{"formula": "bare Cu(111) against SiOCH (modelled by methylated amorphous SiO2 with 2.8 Si-CH3 and 1.4 OH per nm²)", "case": "initial uptake of bis(cyclopentadienyl)cobalt after the inhibitor acetylacetone (enol) (100 Pa; a full layer wherever it stays), precursor at 10 Pa", "xc": "transition-state theory on rev-vdW-DF2//r²SCAN+rVV10 (no better than guessing on published processes)", "remark": "this method missed its lab check on sticking probabilities; first steps on ideal surfaces, not a film's selectivity; one patch of a glass that a learned potential made; the slab may have a lower form; this approach missed its lab check on selectivity; uptake on Cu(111) is rough", "log10 of the uptake rate on Cu(111) over that on SiOCH (150 °C)": 10.5, "log10 of the uptake rate on Cu(111) over that on SiOCH (250 °C)": 7.4, "log10 of the uptake rate on Cu(111) over that on SiOCH (350 °C)": 5.4}